formula & symmetry & functional & L* & CIE 1976 a* coordinate & CIELAB yellow-blue coordinate b* & chroma in the CIE L*a*b* colour space \\
\hline
Nb$_4$SiC$_3$ & P6$_3$/mmc & r2SCAN & 79 & 0.00 & 1 & 1 \\
Ca$_3$Cu$_3$Si & C2/m & r2SCAN & 80 & 1 & 8 & 8 \\
Y$_2$GaSe & Cmcm & r2SCAN & 69 & -1 & 7 & 7 \\
Ba$_3$AuO & C2/m & r²SCAN+rVV10 & 71 & -5 & 20 & 21 \\
SmZn$_5$ & P6/mmm & r2SCAN & 79 & 0.00 & -1 & 1 \\
La$_8$PdAu$_2$ & C2/m & r2SCAN & 85 & -1 & 5 & 5 \\
Sc$_3$NiPt$_2$Sn$_3$ & P$\bar{6}$2m & r2SCAN & 75 & -1 & 1 & 1 \\
La$_3$Mg$_3$Ir$_2$Pt & P$\bar{6}$2m & r2SCAN & 78 & -1 & 1 & 1 \\
YAgZn$_3$ & Cmcm & r2SCAN & 83 & 3 & 21 & 21 \\
Y$_3$AuGa$_{12}$ & P4/mmm & r2SCAN & 88 & -2 & 0.00 & 2 \\
V$_2$Ru$_3$Ir$_3$ & Pm & r2SCAN & 85 & -1 & -4 & 4 \\
Hf$_3$Pd$_2$PtAl$_3$ & P$\bar{6}$ & r2SCAN & 79 & -2 & 2 & 3 \\
ScCoNi & Imma & r2SCAN & 83 & -1 & 6 & 7 \\
SrCu$_5$In & I$\bar{4}$m2 & r2SCAN & 83 & 6 & 12 & 13 \\
Eu$_2$CdTl & Fm$\bar{3}$m & r2SCAN & 80 & -1 & -3 & 4 \\
V$_4$Ge$_2$C & Pbam & r2SCAN & 79 & -1 & 5 & 5 \\